Computed values

formula	space group	system	method	remark	energy of the lowest plasmon for the best-conducting or the mean polarisation [eV]
L12 TiPt3	Pm-3m	-	r²SCAN, for the best-conducting or the mean polarisation	above a zero of ε1 at 0.38 eV that is too damped to count	21.89
LiMg$_{2}$In$_{2}$	No. 12	-	r²SCAN, for the best-conducting or the mean polarisation	-	11.35
ZrICl	No. 10	-	r²SCAN+rVV10, for the best-conducting or the mean polarisation	-	2.83
CaGa	No. 221	-	r²SCAN, for the best-conducting or the mean polarisation	-	11.36
ordered Sr$_{0.5}$Ca$_{0.5}$Au	No. 225	wavelength: 633, thickness: 10	PBEsol, for the best-conducting or the mean polarisation	above a zero of ε1 at 2.19 eV that is too damped to count	6.34
SrMg$_{2}$Hg	No. 63	-	r²SCAN, for the best-conducting or the mean polarisation	-	9.18
L12 scandium trialuminide	No. 221	-	r²SCAN, for the best-conducting or the mean polarisation	-	15.51
TiTe$_{3}$ (titanium tritelluride)	No. 11	-	r²SCAN+rVV10, for the best-conducting or the mean polarisation	-	17.38
Sr$_{2}$Pt$_{2}$In	No. 15	-	r²SCAN, for the best-conducting or the mean polarisation	-	10.44
RbWO$_{2}$F$_{2}$	No. 123	-	r²SCAN+rVV10, for the best-conducting or the mean polarisation	-	2.32
FeB-type HfB	Pnma	-	r²SCAN, for the best-conducting or the mean polarisation	above a zero of ε1 at 1.74 eV that is too damped to count	20.90
LiNiGe	P4/nmm	wavelength: 633, thickness: 10	r²SCAN, for the best-conducting or the mean polarisation	-	15.82